RbGaO2 in I-42d / GGA-PBEsol / formation energy per atom -1.89 eV/atom
Ta-Pb compound Ta$_{3}$Pb in P4/mmm / PET-OMAD-S (machine-learned potential) / formation energy per atom 0.21 eV/atom
LaPdGe in I41md / optB86b-vdW (remark: doubtful: it includes the strain energy of another functional's geometry) / formation energy per atom -0.95 eV/atom
P4Se4Br3Cl in Cm / rVV10 / formation energy per atom -0.25 eV/atom
SrCa2PbTeSe3 in Pm / vdW-DF3-opt1 / formation energy per atom -1.63 eV/atom
Ga$_{4}$BiSb$_{3}$ (gallium bismuth antimonide) in I4mm / r²SCAN+D3(BJ) (remark: doubtful: it relaxed to a cell whose proportions differ from the given one's by over 8%) / formation energy per atom 0.05 eV/atom
chalcopyrite silver indium selenide in I$\bar{4}$2d / MS2 (remark: doubtful: it includes the strain energy of another functional's geometry) / formation energy per atom -0.37 eV/atom; vs observed: formation enthalpy = -241.8 kJ/mol
Ag$_{2}$BaSrSb$_{2}$ (silver barium strontium antimonide) in P$\bar{4}$m2 / SCAN / formation energy per atom -0.55 eV/atom
YAgOSe in P4/nmm / HSE / formation energy per atom -2.13 eV/atom
CaBi$_{2}$O$_{6}$ (calcium bismuth oxide) in P$\bar{3}$1m / HSE / formation energy per atom -1.34 eV/atom
Ti-Cu-Al compound TiCu$_{2}$Al in P4/mmm / SevenNet-l3i5 (machine-learned potential) / formation energy per atom -0.22 eV/atom
ilmenite-type manganese metagermanate / optB88-vdW (remark: doubtful: it includes the strain energy of another functional's geometry) / formation energy per atom -1.74 eV/atom
MgY$_{2}$B$_{6}$ (magnesium yttrium boride) in P6/mmm / MS-B86bl / formation energy per atom -0.42 eV/atom
TeO3 in R-3c / RPA@r²SCAN / formation energy per atom -0.97 eV/atom; vs observed: formation enthalpy = -348 kJ/mol (298 K)
Sc2InS in R-3m / PET-OMat-S (machine-learned potential) / formation energy per atom -1.16 eV/atom
LaYPtPd in Amm2 / r²SCAN / formation energy per atom -1.10 eV/atom
ZrNbSiC in P$\bar{6}$m2 / GGA-PBEsol / formation energy per atom -0.75 eV/atom
Mg$_{2}$TiGeSe$_{6}$ in R3 / DFT-LDA (remark: doubtful: it includes the strain energy of another functional's geometry) / formation energy per atom -0.80 eV/atom
In$_{4}$NAs$_{3}$ in Cm / vdW-DF-C09 / formation energy per atom -0.09 eV/atom
BaIr$_{2}$Si$_{2}$ (barium iridium silicide) in I4/mmm / HSE (remark: doubtful: it includes the strain energy of another functional's geometry) / formation energy per atom -0.93 eV/atom
Zr-Ag-Pd-Au compound ZrAgPdAu in Pmmm / vdW-DF-cx / formation energy per atom -0.31 eV/atom
Sr-Pt-Zn-Al compound SrPtZnAl$_{2}$ in I4mm / r²SCAN / formation energy per atom -0.69 eV/atom
RbVTe$_{3}$ (rubidium vanadium telluride) in C222$_{1}$ / MACE-MPA-0 (machine-learned potential) (remark: doubtful: it relaxed to a cell whose proportions differ from the given one's by over 8%) / formation energy per atom -0.57 eV/atom
Mo2Ru in P-3m1 / rev-vdW-DF2 (remark: doubtful: it includes the strain energy of another functional's geometry) / formation energy per atom 0.18 eV/atom
Sc2ZnIn in Fm-3m / r²SCAN / formation energy per atom -0.48 eV/atom
ScRhPt2 in P4/mmm / HSE (remark: doubtful: it includes the strain energy of another functional's geometry) / formation energy per atom -1.08 eV/atom
Sc-Zn-In compound Sc$_{3}$Zn$_{2}$In in P4/mmm / HSE (remark: doubtful: it includes the strain energy of another functional's geometry) / formation energy per atom -0.45 eV/atom
YSbO$_{3}$ in R3m / DFT-LDA (remark: doubtful: it includes the strain energy of another functional's geometry) / formation energy per atom -2.73 eV/atom
CsKCdO2 in C2/m / r²SCAN+D3(BJ)-ATM (remark: doubtful: it includes the strain energy of another functional's geometry) / formation energy per atom -1.25 eV/atom
ordered Ta$_{0.25}$Nb$_{0.75}$C in I4/mmm / GGA-PBEsol / formation energy per atom -0.65 eV/atom
Ti$_{2}$Hf$_{3}$CN$_{4}$ in P$\bar{6}$m2 / MS-PBEl / formation energy per atom -1.06 eV/atom
ZrAl2Ga in P4/mmm / r²SCAN / formation energy per atom -0.50 eV/atom